Ga4Se5Te [C2, #5] was studied in r2SCAN, where its reflectance at 589 nm equals 44.90 %, its refractive index at 589 nm equals 4.504, its extinction coefficient at 589 nm equals 1.550, its refractive index at 193 nm equals 1.669 and its extinction coefficient at 193 nm equals 2.461.
Be4HgSe2Te3 [R3m, #160] was studied in PBEsol, where its theoretical smallest direct gap equals 0.187 eV.
Within r2SCAN, Cd2Pb2Se5Sn [C2/m, #12] is found to have a formation energy of -0.60 eV per atom.
S4Se2Sn2Ti [C2/m, #12] (at the lattice parameters of ZrSn2S4Se2) was studied in LDA, where its density of states within about 0.2 eV of the Fermi level equals 0.225 states/eV per atom.
Ag15Pt [P-6m2, #187] was studied in PET-OMAD-S (machine-learned potential), where its shear modulus (Hill average) equals 41.97 GPa, its Young's modulus (Hill average) equals 112.9 GPa, its elastic constant C11 equals 183.3 GPa, its elastic constant C12 equals 98.76 GPa, its elastic constant C13 equals 84.04 GPa and its elastic constant C33 equals 193.8 GPa.
Within M06-HF, Ag2AsCl6K [R-3, #148] is found to have a theoretical smallest direct gap of 8.746 eV.
FeMnPtPd2Ni3 [Pm] (at 4.5 GPa) was studied in PBEsol, where its lattice constant a equals 4.516 Å, its lattice constant b equals 2.644 Å, its lattice constant c equals 8.496 Å, its density equals 11.59 g/cm³, its mean distance to the nearest neighbour equals 2.526 Å and its shortest distance from Fe to its first shell of neighbours equals 2.548 Å.
Al2As6GaIn3 [Cm, #8] (+1.2% biaxial strain parallel to (001)) was studied in r2SCAN, where its volume equals 25.9 Å³ per atom.